Simulation summary

The embedded four-layer slab with hexagonal stacking on (111) in GaN (gallium(III) nitride) (space group F-43m) (both boundaries taken together) was studied in PBEsol on r2SCAN geometries, where its change in electron potential energy across the fault in the direction of the cation face equals 0.331 eV.
The three-layer twin on (111) in BN (boron nitride) (space group F-43m) (both boundaries taken together) was studied in PBEsol on r2SCAN geometries, where its change in electron potential energy across the fault in the direction of the cation face equals 0.080 eV.
Within LDA on r2SCAN geometries, the embedded four-layer slab with hexagonal stacking on (111) in CdS (cadmium(II) sulfide) (space group F-43m) (both boundaries taken together) is found to have a change in electron potential energy across the fault in the direction of the cation face of 0.117 eV.
Within PBEsol on r2SCAN geometries, the intrinsic stacking fault (ISF) on (111) in CdSe (cadmium selenide) (space group F-43m) is found to have a change in electron potential energy across the fault in the direction of the cation face of 0.045 eV.